DFT results

| compound | symmetry | case | theory | remark | computed bandgap [eV] | expt. |
|---|---|---|---|---|---|---|
| hexagonal La3Pt2NiSn3 | P-62m, hexagonal | (10-10) surface, 19.7 Å thick | BEEF-vdW | - | 0.00 | - |
| tetragonal Zr2Ge | I4/mmm, tetragonal | - | r2SCAN+rVV10 | - | 0.00 | - |
| monoclinic Pb2CN2Cl2 | C2/m, monoclinic | - | HSE06 | - | 3.25 | - |
| Cu3Sn | - | (111) film, about 9 Å thick | HSE06 | - | 0.00 | - |
| trigonal ZrTa3W8 | P3m1, trigonal | - | r2SCAN | - | 0.00 | - |
| orthorhombic V3B2 | Cmcm, orthorhombic | - | PBEsol | - | 0.00 | V3B2 (P4/mbm): band gap = 0 eV (metallic, no gap) |
| hexagonal BaPdO3 | P63mc, hexagonal | (10-10) surface, 19.6 Å thick | HISS | - | 4.10 | - |
| tetragonal Fe2PdPt5 | I4/mmm, tetragonal | - | PBEsol | not the ground state | 0.00 | - |
| CsAlTe2 | C2/c | - | r2SCAN | - | 2.41 | - |
| MgCoGe | P4/nmm | (100) surface, 13.4 Å film | HISS | - | 0.00 | - |
| BaSrLa2CoTe2O12 | R3 | - | HSE06 | - | 4.06 | - |
| monoclinic Fr4NaAg3S4 | C2/m, monoclinic | - | TASK | - | 3.29 | - |
| monoclinic K5AuCl4 | C2/m, monoclinic | (010) surface, 6.7 Å thick | r2SCAN | - | 3.62 | - |
| orthorhombic Ca4Au3Zn | Pmm2, orthorhombic | - | r2SCAN | - | 0.00 | - |
| hexagonal MoPd5 | P-62m, hexagonal | (10-10) surface, 4.1 Å thick | r2SCAN | - | 0.00 | - |
| monoclinic Co2Ni8Zn | C2/m, monoclinic | (100) surface, 6.1 Å thick | r2SCAN | - | 0.00 | - |
| monoclinic Ag2HgSnS3Te | Cm, monoclinic | - | r2SCAN | doubtful: the gap is so narrow that the bands may be crossed or inverted | 0.12 | - |
| orthorhombic Ca2GeP2 | Cmc21, orthorhombic | (100) surface, 5.7 Å thick | PBEsol | - | 0.00 | - |
| IrPt3 | P4/nmm | (100) surface, 6.9 Å film | HSE06 | - | 0.00 | - |
| CuAl5 | - | (110) film, about 9 Å thick ({111} on the underlying cubic axes), with In for the outermost Al | HSE06 | - | 0.00 | - |
| tetragonal CoPdP | P4/nmm, tetragonal | - | r2SCAN | - | 0.00 | - |
| CoCuAl2 | Fm-3m | (110) surface, 10.2 Å film | HSE06 | - | 0.00 | - |
| monoclinic CsCu3SSe | Cm, monoclinic | - | HSE06 | - | 2.86 | - |
| tetragonal RuIr2Co | I4/mmm, tetragonal | (100) surface, 5.6 Å thick | HSE06 | - | 0.00 | - |
| PdAuCuSn2 | - | (11-20) film, about 9 Å thick (on the ordered crystal's own axes), with Sb for the outermost Sn | HSE06 | - | 0.00 | - |
| monoclinic Hf2NbTe6 | C2/m, monoclinic | 2D sheet, 1 layer thick | LDA | - | 0.00 | - |
| rhombohedral cobalt monoselenide (CoSe) | R-3m, rhombohedral | 2D sheet, 1 layer thick | rMS-RPBEl | - | 0.00 | - |
| MgSi2O5 | Cmcm | (001) surface, 19.2 Å film | HSE12s | - | 5.64 | - |
| NbNi3 | - | (0001) film, about 13 Å thick | HISS | - | 0.00 | - |
| monoclinic La3Sc3As2S | Cm, monoclinic | - | HSE06 | - | 0.00 | - |
| tetragonal ZrPbO4 | I41/a, tetragonal | - | sX-LDA | - | 2.97 | - |
| monoclinic YMoN3 | P21/m, monoclinic | (110) surface, 6.0 Å thick | HISS+SOC | - | 3.14 | - |